Calculated properties

When the reaction O-H* + O-SiH2(NHtBu)* → (O)2SiH2* + tBuNH2 (later ligand exchange; following O-H* + SiH2(NHtBu)2 → O-SiH2(NHtBu)* + tBuNH2; the grafted Si is bonded to one O of the surface) on amorphous SiO2 with 4.1 OH/nm² (1.45 nm² cell) is calculated with RPBE//r²SCAN+rVV10 (remark: r2SCAN+rVV10 missed its lab check on barriers; may be largely strain; one patch of a glass that a learned potential made), the activation barrier, largest rise from a minimum to a saddle is 0.68 eV.